When SiS2F12 (space group P-3) is calculated with HSE06, the calculated minimum vertical gap between the valence and conduction bands is 7.48 eV.
When Y₅N₃S₂ (space group R3̄m, rhombohedral) is calculated with r2SCAN, the shear modulus of elasticity is 92 GPa and the elastic modulus (E) is 223 GPa.
We ran DD-RSH-CAM with spin-orbit coupling on IrBO₃ (space group R3̄c, rhombohedral) and found that its calculated electronic band gap is 4.1 eV.
When V₂NbO₇ (space group Pa3̄, cubic) is calculated with r2SCAN (remark: the magnetic order is undecided), the maximum atomic magnetic moment μ_max is 0.26 μB, the magnetisation μ0M is 0.06 T, the magnitude of the spin polarization at the Fermi level is 60 % and the E(lowest non-FM order) − E(FM) is 4 meV per magnetic atom.
When SnHfO₄ (space group Pc, monoclinic) is calculated with HSE06, the lattice thermal conductivity (LTC) along the highest-LTC direction, HSE06-BTE, 300 K is 8.55 W m⁻¹ K⁻¹.
We ran r2SCAN on Li4CuGa2 (space group R-3m) and found that its shear modulus of elasticity is 34 GPa and its elastic modulus (E) is 82 GPa.
When Pb₃As₂ (space group R3̄m, rhombohedral) is calculated with G0W0@r2SCAN, the hot-electron lifetime at 2 eV (G0W0) is 11.4 fs, the electron inelastic mean free path λ at 2 eV in the G0W0 approximation is 13.6 nm, the electron inelastic mean free path λ at 5 eV in the G0W0 approximation is 2.1 nm, the quasihole lifetime at 2 eV from one-shot GW is 13.7 fs and the hot-hole inelastic mean free path λh at 2 eV from one-shot GW is 9.7 nm.
We ran r2SCAN on CaNaCsI₃Br (space group Pmc2₁, orthorhombic) and found that its density ρ is 3.88 g/cm3, its decomposition energy ΔEd (compound minus competing phases) is 14 meV/atom and its cohesive energy (E_coh) is 3.11 eV per atom.
We ran r2SCAN on Fe5Co2Ni (space group P4/mmm) and found that its calculated electronic band gap is 0.0 eV.
When Zn(OH)₂·H₂O (space group P31c, trigonal) is calculated with r2SCAN, the bulk modulus is 30 GPa.
We ran r2SCAN on GaSCl (space group P213) and found that its density ρ is 2.98 g/cm3, its decomposition energy ΔEd (compound minus competing phases) is 36 meV/atom and its cohesive energy (E_coh) is 3.40 eV per atom.
We ran r2SCAN+rVV10 on Cd₄Sb₃As (space group P2₁, monoclinic) and found that its average volume per atom is 27 A^3/atom.
We ran PBEsol with the coupling to phonons on trigonal BaSi₂ and found that its Sommerfeld constant γ is 3.38 mJ/(mol K²).
We ran r2SCAN+rVV10 on In₂TlKSe₄ (space group I422, tetragonal) and found that its formation energy per atom is -0.9 eV per atom.
When V₅Ti₂C₄N₃ (space group R3̄m, rhombohedral) is calculated with r2SCAN, the average volume per atom is 9 A^3/atom.
When YLi₃As₂ (space group P3̄m1, trigonal) is calculated with r2SCAN, the formation energy per atom is -1.2 eV per atom.
We ran phonons alone in r2SCAN, at 300 K on CuPdMg₄ (space group I422, tetragonal) (spin-orbit: if heavy) and found that its phonon-limited electrical resistivity at 300 K (r2SCAN, including any spin-orbit correction) is 6.20 μΩ-cm and its conduction-electron mean free path at 300 K calculated with r2SCAN plus any correction for spin-orbit interaction is 18.1 nm.
We ran r2SCAN on CdCuTlTe₂ (space group Pnma, orthorhombic) and found that its shear modulus of elasticity is 16 GPa and its elastic modulus (E) is 40 GPa.
We ran r2SCAN on a (001)-oriented NiScHo surface (space group Pnma, orthorhombic) (without spin polarization) and found that its E_surf is 1.2 J m⁻².
Experiment gives SnCdP2 (I-42d) a band gap of 1.15 eV (chalcopyrite). When SnCdP₂ chalcopyrite is calculated with HSE06, the calculated electronic band gap is 1.2 eV.
We ran Boltzmann equation in r2SCAN+U on CuRhO2 (space group P63/mmc) (temperature: 300) and found that its average lattice thermal conductivity at 300 K (r2SCAN+U) is 78.4 W m⁻¹ K⁻¹, its smallest principal value of the lattice thermal conductivity tensor at 300 K from the Boltzmann transport equation with r²SCAN+U is 78.27 W m⁻¹ K⁻¹, its lattice thermal conductivity anisotropy κ_max/κ_min at 300 K (r2SCAN+U, BTE) is 1.00, its r2SCAN+U BTE mode-averaged phonon linewidth normalized by frequency at 300 K is 0.45 % and its coherence fraction κC/κL at 300 K (r2SCAN+U, BTE) is 0.15 %.
We ran PBEsol on a (110)-oriented Rh₅Si₃ surface (space group Pbam, orthorhombic) and found that its E_surf is 2.2 J m⁻².
We ran Meep, on r2SCAN on RuNiSc₂ (space group Fm3̄m, cubic) (gap: HSE06, wavelength: 365, period: 100, width: 30, height: 150) and found that its extinction ratio of the wire-grid polariser at a wavelength of 365 nm is 34.9 dB and its optical transmission through the wire-grid polarizer (WGP) at 365 nm is 63 %.
When Pb₄AsP₃ (space group R3̄, rhombohedral) is calculated with HSE06, the calculated minimum vertical gap between the valence and conduction bands is 1.42 eV.